Simulation summary

initially bare Si(100), with buckled dimers (p(2×2)), then modified (added HCl: 1.7 per nm²), recoil ejection of H from the surface, kick along the outward normal to the H atom, which has 1 H-Si bond to the surface and lies 0.51 Å below the highest atom, 1.18 nm² cell at 0 K
functional: r2SCAN meta-GGA
remark: this method missed its lab check on differences between elements' cohesive energies
energy to remove a neutral H atom to infinity without relaxation: 3.50 eV

isolated Ni adatom at the A-type step (square microfacet) of Ir(111)
functional: r2SCAN+rVV10
remark: this method missed its lab check on metal adatoms; functionals disagree on its spin
adsorption energy at the step foot, relative to the free atom (negative = bound): -5.232 eV

perovskite BaTiO$_3$ with 2 Ba replaced by Y and 2 Ti by Al in a supercell of 8 formula units, one fully relaxed SQS supercell, Cm symmetry, a$_{pc}$ ≤ b$_{pc}$ ≤ c$_{pc}$
functional: PBEsol on r2SCAN+rVV10 geometries
remark: not checked against measurements
site-averaged aa component of the O Born effective charge tensor: -2.95 e
average O Born charge Z* parallel to b: -2.95 e
mean Born effective charge Z*$_{cc}$ of O: -2.80 e

oxygen vacancy (V_O) in the vicinity of the GeO$_2$/Ge(001) interface, site in the amorphous GeO$_2$ film, 4.8 Å off interface 1, CN = 2 (Ge)
functional: r2SCAN meta-GGA
remark: one site in one model; shallow levels aren't counted
equilibrium charge state for any Fermi level position in the Ge gap: 0.00 e

monoclinic HfO2 in P21/c, Mg on Hf's site next to Si on Hf's site, charge -1, spin 1/2, about C1 symmetry, nucleus: Si with 5 O at 1.67 to 1.84 Å, part of the defect, 1.72 Å from the atom with the most spin
functional: DD-PBE0 on HSE06 geometries
remark: this charge is never the stable one
spin density integrated over the atom's Voronoi cell: -0.003 electrons

cubic ordered Mg$_{0.75}$Cd$_{0.25}$Te in P$\bar{4}$3m, #215, Cr$_{Mg}$ center, alloy with an ordered atomic arrangement
functional: r2SCAN+rVV10
net atomic charge of Cr from Bader analysis, defect charge state +2: 1.04 e
net atomic charge of Cr from Bader analysis, defect charge state +1: 1.05 e
net atomic charge of Cr from Bader analysis, defect charge state 0: 0.97 e
net atomic charge of Cr from Bader analysis, defect charge state -1: 0.70 e

cubic BP in F$\bar{4}$3m, #216, [110] tensile deformation with full transverse and shear relaxation
functional: r2SCAN meta-GGA
remark: past the first instability in r2SCAN
strain energy at 22.5% tensile strain: 452.3 meV/atom
strain energy at 25% tensile strain: 527.0 meV/atom
strain energy at 27.5% tensile strain: 601.5 meV/atom
strain energy at 30% tensile strain: 675.1 meV/atom
strain energy at 32.5% tensile strain: 747.3 meV/atom

amorphous HfAl2O5, reaction Hf-O + HCl → Hf-Cl + H-O of one molecule with one Hf-O bond, at one 2.27 Å bond picked as typical, with the attacked Hf bonded to 7 O, and the leaving O to 3 Al and 1 Hf at angles of 79°, 100° and 125° to the bond
functional: PBE0-D3(BJ) on r2SCAN+rVV10 geometries
remark: a learned potential made the glass; the molecule falls apart with no barrier
theoretical Γ–Γ gap of the periodic cell in the product configuration: 6.50 eV

amorphous In-Zn oxide (In:Zn = 1:1), Zn atom (bonded to 4 O; 3.78 Å from the defect) at an O vacancy (charge 0; the missing O was bonded to 1 In and 3 Zn; nearest metals In at 1.9 Å, Zn at 2.0 Å, Zn at 2.3 Å, Zn at 2.4 Å and In at 2.9 Å)
functional: r2SCAN meta-GGA
remark: such values missed their lab check; a learned potential made the glass; it may ionize in a larger cell
C_Q (e²qQ/h) of ⁶⁷Zn: -31.1 MHz
EFG asymmetry parameter η: 0.27

amorphous Al2O3 with 7.2 OH per nm², C atom (bonded to 3 H and Si; one of 3 alike) of intact adsorbed SiMe3(NMe2), coverage 0.90 per nm²
functional: r2SCAN ΔSCF on r2SCAN+rVV10 geometries
remark: not checked against measurements; one small patch, and a learned potential made the glass; the surface is metastable, as it has a lower form
shift in carbon 1s binding energy from its value for C bonded to 3 H and one Si in N,N-dimethyltrimethylsilylamine vapour: 0.03 eV

gaseous Mg(EtCp)F, name: (ethylcyclopentadienyl)fluoromagnesium
functional: ωB97M-V//ωB97X-D3(BJ)
energy of the optimised cation relative to the vertically ionised molecule: -0.35 eV

Al(CH$_3$CH(CH$_2$)CH$_3$)3* → Al(CH$_3$CH(CH$_2$)CH$_3$)2* + CH$_3$CH(CH$_2$)CH$_3$* on Al-terminated RuAl(100)
functional: RPBE//rev-vdW-DF2
remark: the reactant is unbound in this method, so this means little
energy barrier for the surface reaction from the adsorbed initial state: 0.34 eV

gaseous CuF(hfac), name: fluoro(hexafluoroacetylacetonato)copper
functional: ωB97M-V//ωB97X-D3(BJ)
remark: a ground state's spin is unsure
energy of the optimised cation relative to the vertically ionised molecule: -0.41 eV

the reaction CH3CH2CH2* → CH3CHCH2* + H* on Si-terminated Mo5Si3(110)
functional: harmonic transition-state theory on rev-vdW-DF2
remark: this method missed its lab check on barriers
log10 of the forward rate constant in s⁻¹ at 200 °C: 2.0
log10 of the forward rate constant in s⁻¹ at 300 °C: 3.8
log10 of the forward rate constant in s⁻¹ at 400 °C: 5.2
log10 of the reverse rate constant in s⁻¹ at 300 °C, per site at unit coverages: 0.3

the gas-phase abstraction Ti(N(CH3)2)3Cp + CH3 → Ti(CH3NCH2)(N(CH3)2)2Cp + CH4
functional: PBE0-D3(BJ)//ωB97X-D3(BJ)
remark: the same calculation in ωB97M-V missed its lab check on transition metals' reaction enthalpies
ΔH$_{rxn}$ at 298 K: -92.3 kJ mol⁻¹

reactant-complex minimum on the gas-phase potential energy surface for the protolysis IrCl(CO)$_3$ + HN(CH$_3$)$_2$ → Ir(N(CH$_3$)$_2$)(CO)$_3$ + HCl, S = 0
functional: ωB97X-D3(BJ)
entropy difference ΔS vs. free reactants (298 K, 1 bar): -164.7 J/(mol K)
Σq_Hirshfeld (atoms of reactant 1): -0.20 e

InGaZnO$_4$ in a low-density amorphous state at 5.53 g/cm³, O atom (bonded to 1 In and 2 Ga; 3.04 Å from the defect) at an O vacancy with one H 2.7 Å away (charge -1; as H on metal; the missing O was bonded to 1 Ga and 2 Zn; the metals nearest to the vacant site are Ga at 1.4 Å, Zn at 1.8 Å, Ga at 2.9 Å, Zn at 3.4 Å and Ga at 3.7 Å)
functional: LAK on r2SCAN geometries
remark: such values missed their lab check; a learned potential made the glass; metals trap two of the electrons, and in HSE06 such forms are almost never as stable as charge +1
oxygen-17 quadrupolar coupling C_Q: 4.73 MHz

bare Mo(110), surface Mo atom (bonded to 10 Mo, and to C of the adsorbate; level with the adsorbate-free surface's top heavy atom; one of 3 alike) beside intact adsorbed Mo(C6H6)2, coverage 0.89 per nm²
functional: r2SCAN ΔSCF on r2SCAN+rVV10 geometries
remark: its lab check passed, but had no case like this; partly dissociated, with a bond stretched by over 18%
BE(Mo 3d5/2) relative to the Fermi edge with single-line experimental calibration: 227.77 eV
molybdenum 3d5/2 core-electron binding energy shift (ΔCEBE) from the same level in the substrate: -0.12 eV
initial-state contribution to the Mo 3d5/2 core-level shift relative to the substrate peak: -0.04 eV
Mo 3d5/2 final-state shift vs. the substrate line: -0.08 eV

the intermediate in the aqueous oxidation of the Ga-P bond of Ga(OH)2(H2O)-PH2 (a cluster model of GaP) by Br2, 3 further explicit waters, etchant at 1 mol/L, multistep oxidation; at this point: with the bond whole and no new group other than water on the metal after the oxidant has split
functional: B3LYP-D4/C-PCM
Ga–P(leaving group) distance: 2.871 Å

Be-doped SiGe (F-43m, 6.25% of Si sites substituted, 1.5×10²¹ cm⁻³), ordered alloy, neutral dopants in a periodic supercell, undoped r2SCAN lattice parameters, without SOC
functional: TASK on r2SCAN geometries
remark: not checked against measurements
v$_{doped}$/v$_{undoped}$ (band velocity at the Fermi surface, supercell folding corrected): 0.99
spectral weight of the unfolded band at the Fermi surface: 80 %
contribution of beryllium orbitals to the band on the Fermi surface (FS): 3.1 %
projection of the pristine host band onto the atom the dopant replaces, at the Fermi surface: 2.5 %

the reaction SiCl4* → SiCl3* + Cl* on Si-terminated NiSi2(111) precovered with 15.6 Ni per nm², 1.15 nm² cell
functional: RPBE//rev-vdW-DF2
remark: DFT didn't follow the whole path; it binds differently on the clean surface
transition-state energy relative to that on the clean surface, both referenced to the gas phase: -0.71 eV

Ge-I, Bi$_{Ge}$ center, charge-state-specific ground-state geometry
functional: HSE06 hybrid DFT
E$_f$(strained) − E$_f$(unstrained) for q = +1 at E$_F$ = E$_{VBM}$, hydrostatic ΔV/V$_0$ = -1.5%: 117 meV
E$_f$(strained) − E$_f$(unstrained) for q = +1 at E$_F$ = E$_{VBM}$, hydrostatic ΔV/V$_0$ = +1.5%: -113 meV
ΔE$_{form}$ (-2% biaxial strain, (001) plane, q = +1, E$_F$ at VBM): 303 meV
ΔE$_{form}$ (+2% biaxial strain, (001) plane, q = +1, E$_F$ at VBM): -19 meV
change in defect formation energy at -1% strain under uniaxial stress along [110], charge state +1, Fermi level at the VBM: 117 meV
change in defect formation energy at +1% strain under uniaxial stress along [110], charge state +1, Fermi level at the VBM: -5 meV

elementary step RhCl(PF3)2* → Rh(PF3)2* + Cl* on B-covered Rh(111) with 23.5 preadsorbed B atoms per nm², 1.57 nm² cell
functional: harmonic transition-state theory on RPBE//rev-vdW-DF2
remark: the surface itself rearranges; a bond is so stretched that an adsorbate may be little more than its pieces; the layer rearranges into a higher form than its reference, and a lower one may exist; it may split as it lands; the layer has a lower arrangement that the search missed; the search may have missed a lower arrangement of the layer; no saddle, and the path may rise further; may be too fast, as any rise to the separated fragments isn't counted
log10 of the forward rate constant in s⁻¹ at 200 °C: 9.8
log10 of the forward rate constant in s⁻¹ at 300 °C: 10.2
log10 of the forward rate constant in s⁻¹ at 400 °C: 10.4

the gas-phase dissociative electron attachment e⁻ + Zr(tBu)(OMe)3 → Zr(tBu)(OMe)2⁻ + OCH3
functional: r2SCAN-D4//ωB97X-D3(BJ)
remark: not checked against measurements
0 K thermochemical limit for the reaction: 4.69 eV

Ru(0001)-p(2×2)-O (θ = 1/4, hcp sites), C atom (bonded to 3 H and Si; C-Si 1.86 Å; one of 2 alike) of intact adsorbed SiMe3(NEt2), coverage = 0.99/nm2
functional: PBEsol ΔSCF on r2SCAN+rVV10 geometries
remark: not checked against measurements; the hole is probably overscreened in this small cell
core-level C 1s binding-energy shift (relative to C bonded to 3 H and Si in gaseous SiMe3(NEt2), after adding the adsorbate-free surface's work function): -0.09 eV

hydroxylated α-cristobalite SiO$_2$(101) (single silanols, 4.9 OH/nm²), band of the symmetric W-F stretch of F bonded to W (one mode per cell) at the reacting site after the step O-SiMe3* + WF6 → O-WF5* + SiMe3F (earlier: SiMe3(NMe2) binds at O-H and loses NMe2 as HNMe2), lateral cell size 1.6 nm²
functional: r2SCAN+rVV10
remark: such values missed their lab check in r2SCAN+rVV10; the product may have lower forms; less sure, as it couples to atoms that were held
harmonic normal-mode frequency: 729 cm^-1
harmonic frequency with H replaced by D: 726 cm^-1

bimolecular gas-phase exchange RuOF$_4$ + SiH$_2$Cl$_2$ → RuOClF$_3$ + SiH$_2$ClF
functional: CCSD(T)//ωB97X-D3(BJ)
remark: not checked against measurements; DFT didn't confirm the whole path; a lower saddle may exist; its basis overbinds saddles with such heavy atoms, so the barrier is probably too low
H(TS) − ΣH(isolated starting reactants) at 298 K for step 2 of 2 on the singlet path: 17.0 kJ mol⁻¹

amorphous ternary oxide containing gallium and zinc in a mole ratio of 1 to 5, O atom (bonded to 1 Ga and 2 Zn; 1.73 Å from the defect) at interstitial H (charge -1; as a hydroxyl; nearest metals Zn at 2.3 Å, Zn at 2.3 Å, Ga at 2.4 Å, Zn at 2.4 Å and Zn at 2.6 Å)
functional: LAK on r2SCAN geometries
remark: such values missed their lab check; a learned potential made the glass; it may ionize in a larger cell; metals trap two of the electrons, and in HSE06 such forms are almost never as stable as charge +1
oxygen-17 quadrupolar coupling C_Q: 3.90 MHz

4H-SiC, Be$_{Si}$–B$_{Si}$ center, 4H polytype, charge -1, on the Si site with 4 C at 1.89 to 1.90 Å, atom: Be with 3 C at 1.80 Å, part of the defect
functional: PBEsol ΔSCF on r2SCAN geometries
remark: such values missed their lab check, which had only other elements
ΔE$_B$(Be 1s) relative to Be_Si (q = -2): 0.99 eV

cubic NiAl intermetallic in Pm$\bar{3}$m, #221, In diffusion via vacancies, initial configuration In on Ni site plus V(Ni), ground-state pair has In shifted to the Al site
functional: r2SCAN meta-GGA
remark: this method missed its lab check; an upper bound
diffusion activation energy at constant vacancy concentration: 2.33 eV

second transition state for Si–O bond cleavage in SiF$_3$-OSiH$_3$ (SiO$_2$ cluster model) by H$_3$PO$_4$ in aqueous solution, 6 further explicit waters, etchant at 1 mol/L, associative path; at this point: Si-O forms
functional: ωB97M-V/SMD//B3LYP-D4
Si-O Wiberg bond order (bond to the leaving group): 0.66
IAO atomic charge at the Si centre: 2.00 e
q$_{IAO}$(leaving O): -1.01 e

amorphous Ta$_2$O$_5$ network, reaction Ta-O + CH3OH → Ta-OCH3 + H-O of one molecule with one Ta-O bond, transition state of the reaction at one 1.9 Å bond chosen for a low-energy saddle point, where the Ta under attack has 6 O neighbours and the leaving O has 2 Ta, its other bond lying at 130° to this one
functional: r2SCAN+rVV10
remark: a learned potential made the glass; other bonds change too; the attacked bond doesn't fully break
net atomic charge on the attacked Ta (Bader): 2.96 e
atoms-in-molecules (AIM) net charge of the leaving oxygen: -1.25 e
Bader effective charge of the O atom originating from the molecule: -1.22 e
Bader charge of the transferred hydrogen: 0.64 e